Q: What does r2SCAN meta-GGA give for an O atom (bonded to 3 Ga; 2.68 Å from the defect) at an O vacancy holding one H (charge -1; as H on metal; the missing O was bonded to 1 In, 2 Ga and 1 Zn; nearest metals Zn at 1.8 Å, Ga at 2.2 Å, Ga at 2.4 Å, In at 2.5 Å and Ga at 2.9 Å) in non-crystalline InGaZnO₄ (remark: such values missed their lab check; a learned potential made the glass; it may ionize in a larger cell; metals trap two of the electrons, and in HSE06 such forms are almost never as stable as charge +1; includes a lasting rearrangement of the glass)?
A: The ¹⁷O QCC (C_Q) is 5.68 MHz and the asymmetry parameter of the nuclear quadrupole interaction is 0.36.

Task: estimate the HSE06 ΔSCF on r²SCAN+rVV10 geometries result for a surface Si atom (bonded to 3 O, and to O of the adsorbate; 0.5 Å below the adsorbate-free surface's top heavy atom) beside reacted atomic O (turned into OH (with H from the slab, on Si)) on α-cristobalite SiO2(101) with 4.9 Si-H per nm² (coverage 0.61 per nm²) (remark: its lab check passed, but had no case like this; other products may be lower).
Answer: Si 2p3/2 XPS peak position on a binding-energy scale zeroed at the adsorbate-free surface's vacuum level and calibrated with one measured line 108.42 eV and Si 2p3/2 CLS relative to the substrate component 0.06 eV